Simulation summary

MgGe$_{3}$N$_{4}$ (P2$_{1}$2$_{1}$2$_{1}$, orthorhombic) by r2SCAN+rVV10 => shear elastic modulus 77 GPa, elastic modulus (E) 194 GPa
Li$_{5}$Si$_{3}$ (R$\bar{3}$m, rhombohedral) by DFT-r2SCAN => bulk elastic modulus 34 GPa